DFT results

Formula  Case  Functional  Remark  Stable charge state q at E_F = E_V (GaN) [e]  Stable charge state at the CBM of GaN [e]
N_O centre near the interface of Al2O3-capped GaN(0001)  1.1 Å into the amorphous Al2O3 from interface 1, the Ga face, (0001), of GaN against Al2O3, at a site bonded to 2 Al + 1 Ga  HISS  one site in one model; shallow levels aren't counted; includes a wider rearrangement of the stack; its depth differs with its charge  4  -1
an N vacancy with added 2 F near the interface of SiO2 on the polar faces of GaN  1.3 Å into the GaN from interface 1, the Ga face, (0001), of GaN against SiO2  HSE  one site in one model; shallow levels aren't counted  1  -1